Calculated properties

We ran r²SCAN+rVV10 on HgCdSnS4 [I-4] and found that its volume is 25.0 Å³ per atom.
We ran harmonic phonons in HSE06 (as a correction to r²SCAN's) on TlPbZrNbO6 [R3m] (element: Zr) and found that its root-mean-square displacement of Zr along one axis at 0 K by HSE06 is 0.0337 Å and its root-mean-square displacement of Zr along one axis at 298 K by HSE06 is 0.071 Å.
We ran r²SCAN+rVV10 on ErOI [P4/ncc] and found that its formation energy is -3.07 eV per atom.
When Ag2MgSnS4 [I-42m] is calculated with r2SCAN, the formation energy is -0.65 eV per atom.
We ran r2SCAN on TlSrHfTaO6 [P4/nmm] and found that its formation energy is -3.08 eV per atom.
We ran r²SCAN+U+rVV10 on NiAs2O6 [P-31m] and found that its net magnetic moment is 0.00 μB per atom.
We ran r²SCAN with the gap of HSE06, with independent particles on PbSc2Te3Se [Pnma] and found that its film's extinction coefficient k at 365 nm is 2.39 and its film's refractive index n at 365 nm is 3.50.
When NaMg5CdInO8 [Pm] is calculated with r2SCAN, the volume is 13.2 Å³ per atom.
When NaMg2Si4As7 [P21] is calculated with LDA, the formation energy is -0.21 eV per atom.
We ran r2SCAN on the Cr9C7N2 (10-10) surface [P-6m2] (no spin) and found that its surface energy is 3.55 J/m².
We ran r2SCAN on the LaNiRuP2 (116) surface [I-4m2] and found that its work function is 3.59 eV.
We ran r²SCAN+U+rVV10 on NiO2 [Pbcn] and found that its density is 5.72 g/cm³ and its states at Fermi level is 0.366 per eV per atom.
We ran r²SCAN, intrinsic part, bands filled at 300 K on Pt3Bi2Sb [P63/mmc] and found that its spin Hall conductivity in r2SCAN is 806 ħ/e S/cm.
When the (100) surface of LaB3O6 [C2] is calculated with r2SCAN (remark: perhaps lowered by a distortion), the surface energy is 1.50 J/m².
When CuBe2AlTe4 [I-4] (temperature: 300, mass of: Te, mass: 79.0) is calculated with Boltzmann equation in the hybrid HSE06, with Te's mass set to 79, the share of the lattice thermal conductivity that is tunnelling between modes at 300 K by the Boltzmann equation in HSE06, with one element's mass changed is 0.49 %, the share of the heat-carrying phonons' scattering that is by four-phonon collisions at 300 K by the Boltzmann equation in HSE06, with one element's mass changed is 9.5 %, the free path beyond which half of the heat is carried at 300 K by the Boltzmann equation in HSE06, with one element's mass changed is 237.8 nm, the lattice thermal conductivity along a at 300 K by the Boltzmann equation in HSE06, with one element's mass changed is 15.38 W/(m K), the lattice thermal conductivity along b at 300 K by the Boltzmann equation in HSE06, with one element's mass changed is 15.38 W/(m K) and the lattice thermal conductivity along c at 300 K by the Boltzmann equation in HSE06, with one element's mass changed is 14.34 W/(m K).
We ran AMSET without the carriers' screening of phonons (r²SCAN's bands fitted to HSE06's, with spin-orbit coupling) on NaMoO2 [P-1] (temperature: 900, bands: hse06, carriers: electrons, doping: 19) and found that its mobility of electrons at 900 K by AMSET is 2 cm²/(V s), its mobility of electrons at 900 K by AMSET along the second-best axis is 1 cm²/(V s), its share of polar phonons in the pure crystal's scattering of electrons at 900 K is 93 %, its rate at which polar phonons scatter electrons in the pure crystal at 900 K is 360.3 per ps, its mobility with 10¹⁹ electrons per cm³ at 900 K by AMSET is 2 cm²/(V s) and its conductivity with 10¹⁹ electrons per cm³ at 900 K by AMSET is 3 S/cm.
When Cu4ZnTa3O12 [R3] is calculated with r²SCAN+U, the bulk modulus is 177 GPa.
When the (001) surface of HgCd2ZnSb4 [P21] is calculated with r2SCAN, the surface energy is 0.33 J/m².
When Sm7Mn9O28 [Pm] is calculated with r²SCAN+U, the formation energy is -2.71 eV per atom.
We ran phonons alone in r²SCAN, at 300 K on ScMgB4 [Pmmm] (spin-orbit: if heavy) and found that its phonon-limited resistivity at 300 K is 9.95 μΩ cm and its mean free path of electrons at 300 K in r2SCAN, with any correction for spin-orbit coupling is 17.5 nm.
We ran r²SCANh on BaGa2O4 [P-31m] and found that its formation energy is -2.46 eV per atom.
We ran r2SCAN on the LaAsO (11-1) surface [P21/m] and found that its work function is 3.76 eV.
We ran r²SCAN+U on Be2Mn3O8 [R-3m] and found that its volume is 8.7 Å³ per atom.
When Y4AsSe3 [P63/mmc] (spin-orbit: if heavy) is calculated with r2SCAN, the phonon-limited resistivity at 300 K along the best direction in r2SCAN, with any correction for spin-orbit coupling is 24.97 μΩ cm, the ratio of the highest to the lowest resistivity by direction in r2SCAN, with any correction for spin-orbit coupling is 2.67, the phonon-limited resistivity at 77 K by Ziman's formula in r2SCAN, with any correction for spin-orbit coupling is 5.18 μΩ cm, the rise of the phonon-limited resistivity with temperature at 300 K in r2SCAN, with any correction for spin-orbit coupling is 0.357 % per K, the Drude lifetime of the electrons at 300 K in r2SCAN, with any correction for spin-orbit coupling is 14.3 fs and the plasma energy in r2SCAN, with any correction for spin-orbit coupling is 3.30 eV.